Formula  Case  Theory  Remark  Step dipole moment per repeat unit (positive when it reduces the work function) [D]
WSi2 (tungsten silicide)  surface step with line direction [1-10] on the (110) plane, C11b structure, unreconstructed, one layer high, from the vicinal (3 3 -2) surface with terraces 11.7 Å wide, third lowest-energy edge termination in PBEsol at midway chemical potentials, whose least coordinated atom is W with 5 neighbours, with 1 fewer Si atom per period than the crystal and its terraces would have  LDA on rescaled PBEsol geometries  such dipoles came out smaller than the few measured ones  0.352